DFT results

| formula | case | theory | remark | ground-state Bader charge of Al [e] | Bader charge of Al with the core hole (hole charge included) [e] |
|---|---|---|---|---|---|
| bare α-Al2O3(0001) | surface Al atom (bonded to 3 O, and to F of the adsorbate; 0.6 Å above the adsorbate-free surface's top heavy atom) beside intact adsorbed WF6, coverage 0.73 per nm² | r²SCAN on r²SCAN+rVV10 geometries | partly dissociated, with a bond stretched by over 18%; at best metastable, as a reacted form is lower; a bond of the surface opens | 2.49 | 2.98 |